Simulation summary

According to one-shot HSE06 on r2SCAN+rVV10 orbitals and geometries, an unsupported (001) nanosheet comprising 6 cationic layers of m-HfO$_2$ (P21/c) (dopants in the surface cation layer: 1 Ce for Hf in a bare 2×1 cell of 53 Å²) (remark: the same calculation in r2SCAN+rVV10 missed its lab check) has a segregation energy of Ce from the film's middle, negative if favorable of -1.204 eV per Ce.